MgCN2 (R-3m), (11-20) surface, 4.9 Å film
functional: BLYP
calculated band gap: 3.1 eV